With r2SCAN+rVV10, we obtain for a single Rh adatom at an A step (with a square microfacet) of Ru(0001) (remark: this method missed its lab check on barriers; the program warned about an electronic state; the slab's magnetism may be an artefact) a step-descent barrier by hopping, from the upper step edge of 0.885 eV and an excess energy of the hop-down transition state over the terrace-hop transition state of 0.453 eV.